Computed values

DFT-PBE run on Cd2ZnS2Se (P3m1, trigonal), applied [0001]–[1-100] shear of +4.5% finished: theoretical smallest direct gap = 0.595 eV